Formula & Space group & Method & Result \\
\hline
In₃Ir & P4₂/mnm & DFT-r2SCAN & E_f -0.27 eV per atom \\
YAgGe2S6 & C2/c & r2SCAN shifted to the HSE06 gap & index of refraction at 49° to the a-axis for a wavelength of 589 nm 2.64; n_b(589 nm) 2.65; n (λ = 589 nm, E at 32° to c) 2.73 \\
SnRh₄Mg₂Ge & P4/mmm & DFT-r2SCAN & Rh-site V_zz 0.29 ×10²¹ V/m²; (V_xx − V_yy)/V_zz at the Rh site 0.38; Sn-site V_zz 0.05 ×10²¹ V/m²; (V_xx − V_yy)/V_zz at the Sn site 0.00; Ge-site V_zz -0.44 ×10²¹ V/m²; (V_xx − V_yy)/V_zz at the Ge site 0.00 \\
V₂HfSe₆ & C2/m & r2SCAN+rVV10 & volume 22.6 Å³ per atom \\
AgYBaO₃ & P2₁/m & DFT-r2SCAN & E_f -2.57 eV per atom \\
BaK₄Ge₃O₉ & C2 & DFT-r2SCAN & 11 component of the elastic stiffness tensor in Voigt notation 81.8 GPa; 12 component of the elastic stiffness tensor in Voigt notation 33.1 GPa; 13 component of the elastic stiffness tensor in Voigt notation 36.7 GPa; 22 component of the elastic stiffness tensor in Voigt notation 91.0 GPa; 23 component of the elastic stiffness tensor in Voigt notation 31.0 GPa; 33 component of the elastic stiffness tensor in Voigt notation 77.7 GPa \\
GaZn₅ & Cmmm & DFT-r2SCAN & E_f 0.05 eV per atom \\
PtIr₂Rh & Pmm2 & DFT-r2SCAN & orbital-resolved DOS at E_F for Rh 4d (eV⁻¹ per Rh atom) 1.12; orbital-resolved DOS at E_F for Ir 5d (eV⁻¹ per Ir atom) 0.95; orbital-resolved DOS at E_F for Pt 5d (eV⁻¹ per Pt atom) 0.76 \\